Calculated properties

Crystal, Symmetry, Case, Method, Remark, Result
GaPdMg, "P-6m2, hexagonal", "neutral Mg antisite on the Ga site, periodic cell with 36 atoms", rev-vdW-DF2, -, DOS within ~0.4 eV of EF 0.303 states/eV per atom
RhCo2Al4, R-3m, -, HSE06, -, calculated band gap 0.00 eV
Cd3PbSe2S2, "Pmm2, orthorhombic", -, HSE06, -, lattice parameter along the a axis 4.369 angstrom; length of lattice vector b 4.307 angstrom; unit-cell edge length c 12.59 angstrom; density 5.372 g/cm^3; mean nearest-neighbour (NN) spacing 2.629 angstrom; mean nearest-neighbour (NN) distance of sulfur for a coordination number of 4 2.641 angstrom
MnK2GeF6, "R-3, rhombohedral", "In substitutional on Ge, substitution level 1/4", optPBE-vdW, -, net spin magnetic moment per cell 19 Bohr magnetons; largest on-site spin moment 4.512 Bohr magnetons
Mn3Ti, "P3m1, trigonal", "neutral Mn vacancy (site 4 of 5), manganese-rich, 36 atoms/cell", PBEsol, -, energy of formation 2.37 eV
PdKCsH6, "F-43m, cubic", -, SCAN+rVV10, doubtful, hole eff. mass (directional harmonic avg.) 2.107 m_0
NiAl12, Im-3, "(001) surface, 7.5 Å film", LDA, doubtful, DOS within ~0.2 eV of EF 0.395 states/eV per atom
Au5La4Ca (1 1 0) surface, "P4/mmm, tetragonal", film thickness 10.4 Å, HSE06, -, calculated band gap 0.00 eV